Simulation summary

## La3Rh2PtSn3 [P-62m]
r2SCAN results
average atomic basin volume of lanthanum from Bader analysis: 21.6 Å³
average atomic basin volume of rhodium from Bader analysis: 24.6 Å³
average atomic basin volume of platinum from Bader analysis: 24.5 Å³
average atomic basin volume of tin from Bader analysis: 23.6 Å³

## ScNi5Al2 [I4/mmm]
r2SCAN results
average atomic basin volume of scandium from Bader analysis: 9.6 Å³
average atomic basin volume of nickel from Bader analysis: 15.4 Å³
average atomic basin volume of aluminum from Bader analysis: 5.3 Å³

## Hf2Co5AlB2 [P4/mbm]
r2SCAN results
average atomic basin volume of hafnium from Bader analysis: 11.9 Å³
average atomic basin volume of cobalt from Bader analysis: 13.2 Å³
average atomic basin volume of aluminum from Bader analysis: 6.9 Å³
average atomic basin volume of boron from Bader analysis: 8.2 Å³

## CaV4O8 [C2/m]
r²SCAN+U results
average atomic basin volume of calcium from Bader analysis: 13.2 Å³
average atomic basin volume of vanadium from Bader analysis: 7.3 Å³
average atomic basin volume of oxygen from Bader analysis: 14.9 Å³